Q: What does WC give for Hg4SnSe5 [I4/mmm] (remark: doubtful: it includes the strain energy of another functional's geometry)?
A: The E_f is -0.36 eV per atom.

Q: What does LDA give for a nanosheet of GaSbTe3?
A: The electronic density of states near the Fermi level (within about 0.2 eV) is 0.361 states/eV per atom.